Calculations on CaAl2C2 (P-3m1) with HSEsol yield an atomic volume of 12.7 Å³ per atom.